Crystal & Symmetry & Functional & Number of electrons in occupied 4p states per As atom & As 4p-band center vs. VBM (occupied states) [eV] & Number of electrons in occupied 2p states per O atom & O 2p-band center vs. VBM (occupied states) [eV] & Number of electrons in occupied 3p states per S atom & S 3p-band center vs. VBM (occupied states) [eV] \\
\hline
C15H11AsOS2 & Cc & r2SCAN+rVV10 & 2.7 & -2.94 & 4.2 & -4.98 & 3.7 & -3.83 \\